First-principles data

formula  system  method  remark  In 3d BE shift vs. mean In BE of the defect-free film [eV]
low-density amorphous InGaZnO4 (4.75 g/cm³)  In atom (neighbours O at 2.12, 2.13, 2.16, 2.22 and 2.54 Å; H at 2.03 Å; nearest metal Zn at 3.00 Å; 2.03 Å from the defect) at an O vacancy holding one H (charge +1; as H on metal; the missing O was bonded to 3 In; nearest metals In at 2.0 Å, In at 2.2 Å, In at 2.3 Å, Ga at 3.2 Å and Zn at 3.6 Å)  r²SCAN ΔSCF  not checked against measurements; a learned potential made the glass; without the cell's charged background, about 0.2 eV higher per unit of positive charge  0.46